Simulation summary

formula & space group & method & enthalpy of mixing ΔH_mix from the I4/mmm end members Ti2Pd5Cu and Re2Pd5Cu [meV/atom] \\
\hline
TiRePd5Cu & Immm, #71 & SevenNet-l3i5 (machine-learned potential) & -0.181 \\